Computed values

Task: estimate the PBEsol ΔSCF on r2SCAN+rVV10 geometries result for a surface Si atom (bonded to 4 Ni and Si, and to O of the adsorbate; 0.1 Å above the adsorbate-free surface's top heavy atom) beside intact adsorbed CF3COOH on clean NiSi(010) (Pnma setting, b the shortest axis) (coverage 0.89 × 10¹⁴ cm⁻²) (remark: its lab check passed, but had no case like this; the thin slab distorts; the surface is metastable, as it has a lower form; at best metastable, as a reacted form is lower).
Answer: core-level Si 2p3/2 binding energy (from the Fermi level, calibrated to one measured line) 100.09 eV and core-level Si 2p3/2 binding-energy shift (relative to the substrate's own line) 0.32 eV

Task: estimate the HSE06-D3(BJ) on r2SCAN+rVV10 geometries result for a parallel bilayer of trigonal prismatic MoSe$_{2}$ with metal over metal and anion over anion (ε$_{xx}$ = ε$_{yy}$ = +4%, atomic planes listed from the bottom, A/B/C for anions and a/b/c for cations) (remark: not checked against measurements; sensitive to the layer spacing, which this method didn't relax).
Answer: energy relative to AbA BcB stacking 152.52 meV per unit cell